Simulation summary

DFT-LDA predicts that TiTaN in P3m1, no. 156 has a density of states within about 0.4 eV of the Fermi level of 0.338 states/eV per atom.
AM05 gives a neutral lanthanum-on-calcium antisite (La(Ca)) in CaLa2Zn in P4/mmm, no. 123 (simulation box of 32 atoms) a density of states within about 0.4 eV of the Fermi level of 1.261 states/eV per atom.
DFT (r2SCAN) gives neutral interstitial carbon (C(i)) in ScPd2In7 in I4/mmm, no. 139 (simulation box of 30 atoms) a density of states within about 0.4 eV of the Fermi level of 0.334 states/eV per atom.
DFT (PBEsol) gives IrIn5 in Pmma, no. 51 a density of states within about 0.4 eV of the Fermi level of 0.346 states/eV per atom.
r²SCAN+rVV10 predicts that RuCuAl4 in I4/mmm, no. 139 has a density of states within about 0.4 eV of the Fermi level of 0.432 states/eV per atom.
DFT (r2SCAN) predicts that a neutral zinc vacancy defect (Vac(Zn)) in CaAg8Zn4 in C2/m, no. 12 (simulation box of 26 atoms) has a density of states within about 0.4 eV of the Fermi level of 0.311 states/eV per atom.
rVV10 predicts that Bi substituting for Nb in TaNbMo2S8 in Pmm2 (1 in 4) has a density of states within about 0.4 eV of the Fermi level of 0.256 states/eV per atom.
PBEsol+SOC predicts that Cu3NiO4 in Fmmm has a density of states within about 0.4 eV of the Fermi level of 0.583 states/eV per atom, a largest spin moment on one atom of 0.264 μB and a largest orbital moment on one atom, in size of 0.011 μB.
DFT (PBEsol) predicts that CdSn2Te3 in I4/mmm has a density of states within about 0.4 eV of the Fermi level of 0.232 states/eV per atom.
DFT (r2SCAN) gives a substitutional tantalum impurity at the titanium site (Ta(Ti)) in TiNiGe in P4/nmm, no. 129 (1/8 substitution) a density of states within about 0.4 eV of the Fermi level of 0.547 states/eV per atom.
r²SCAN+D3(BJ) gives a neutral zirconium vacancy defect (Vac(Zr)) in Zr3TaTe8 in R-3m, no. 166 (simulation box of 24 atoms) a density of states within about 0.4 eV of the Fermi level of 0.463 states/eV per atom.
DFT (r2SCAN) gives La substituting for V (site 3 of 3) in V5S8 in C2/m (1 in 10) a density of states within about 0.4 eV of the Fermi level of 0.373 states/eV per atom, a spin polarisation near the Fermi level of 98.09 %, a net spin moment of the cell of 16 μB and a largest spin moment on one atom of 1.955 μB.